At the harmonic transition-state theory on optB88-vdW//rev-vdW-DF2 level, splitting of chemisorbed CH₃CH(CH₃)O into adsorbed CH₃C(CH₃)O and a hydrogen adatom on Si-terminated C54-type TiSi₂(111) (remark: the same calculation in rev-vdW-DF2 missed its lab check on barriers) shows a log10(kf/s⁻¹) at 200 °C of 0.5, a log10(kf/s⁻¹) at 300 °C of 2.8, a log10(kf/s⁻¹) at 400 °C of 4.3 and a log10(k_rev/s⁻¹) at 300 °C, per site at unit coverages of 6.6.
According to harmonic transition-state theory on RPBE//rev-vdW-DF2, the conversion of surface-bound Al(CH₃)₃Br and MoO₂Br into surface-bound Al(CH₃)₂Br and MoO₂(CH₃)Br on Mo(110) (remark: an adsorbate has partly split; a pose with a barely broken bond is lower; the path may rise further; only an estimate, as no saddle converged; a reactant or product has no intact minimum; further bonds break past the saddle) has a log10 of the forward rate constant in s⁻¹ at 200 °C, per site at unit coverages of 2.2, a log10 of the forward rate constant in s⁻¹ at 300 °C, per site at unit coverages of 3.9 and a log10 of the forward rate constant in s⁻¹ at 400 °C, per site at unit coverages of 5.1.